DFT results

formula & symmetry & functional & remark & bulk modulus B$_0$ [GPa] & experiment \\
\hline
rhombohedral Lu1 O1 Rb1 S1 & R3m, no. 160 & DFT (PBE) & - & 58 & - \\
SnGe4 & Imm2 & GFN1-xTB (tight binding) & - & 69 & - \\
cubic Al1 Ge3 Ru4 & Im$\bar{3}$m, no. 229 & PET-OMAD-S (machine-learned potential) & - & 215 & - \\
monoclinic Al1 Ga3 N3 P1 & Cm, no. 8 & DFT (PBEsol) & - & 148 & - \\
rhombohedral ordered CoGe$_{0.125}$Si$_{0.875}$ & R3, no. 146 & PET-OMat-S (machine-learned potential) & - & 209 & - \\
Cu2HfZr3 & Cm & SevenNet-l3i5 (machine-learned potential) & doubtful: it relaxed to a cell whose proportions differ from the given one's by over 8% & 90 & - \\
Al & Fm-3m & PBE+D3(BJ) & - & 85 & bulk modulus 70 GPa \\
orthorhombic O4 Ru1 W1 & Cmmm, no. 65 & PET-OMAD-S (machine-learned potential) & - & 263 & - \\
monoclinic ordered Al$_{0.2}$In$_{0.4}$Ga$_{0.4}$P$_{0.6}$As$_{0.4}$ & Cm, no. 8 & PET-OMat-S (machine-learned potential) & - & 63 & - \\
rhombohedral ordered InP$_{0.8}$Sb$_{0.2}$ & R3m, no. 160 & DFT (PBEsol) & - & 59 & - \\
SrTaNb2C6 & Cm & PET-MAD-S 1.6 (machine-learned potential) & - & 169 & - \\
YSc2In2N5 & R3m & PET-OMat-S (machine-learned potential) & - & 170 & - \\
monoclinic Fe5 Mn1 & C2/m, no. 12 & MEAM (force field) & - & 162 & - \\
monoclinic Mg1 O3 Si1 & C2/m, no. 12 & DFT (PBE) & - & 158 & Mg1 O3 Si1 (ilmenite): bulk modulus 212 GPa (isothermal) \\
tetragonal Ge1 Mo1 Si1 & I4mm, no. 107 & MACE-MPA-0 (machine-learned potential) & - & 189 & - \\
rhombohedral ordered Rb$_{0.5}$K$_{0.5}$H & R$\bar{3}$m, no. 166 & DFT (PBE) & - & 13 & - \\
cubic ordered Sn$_{0.625}$Si$_{0.375}$ & P$\bar{4}$3m, no. 215 & PET-OMAD-S (machine-learned potential) & - & 51 & - \\
orthorhombic ordered In$_{0.75}$Ga$_{0.25}$P & Amm2, no. 38 & MACE-MPA-0 (machine-learned potential) & - & 69 & - \\
monoclinic Ga3 S1 Se2 & Cm, no. 8 & PET-MAD-S 1.6+D3(BJ) (machine-learned potential) & - & 34 & - \\
orthorhombic ordered Hg$_{0.4}$Zn$_{0.6}$S$_{0.8}$Se$_{0.2}$ & Imm2, no. 44 & DFT (PBEsol) & - & 68 & - \\
InGa4As5 & Imm2 & DFT-LDA & - & 70 & - \\
orthorhombic ordered Si$_{0.5}$Sn$_{0.5}$ & Pmma, no. 51 & DFT (PBE) & - & 54 & - \\
orthorhombic Al1 B3 N2 P2 & Imm2, no. 44 & PET-OMat-S (machine-learned potential) & - & 37 & - \\
monoclinic ordered Ta$_{0.75}$Nb$_{0.25}$N & Pm, no. 6 & DFT (PBE) & - & 219 & - \\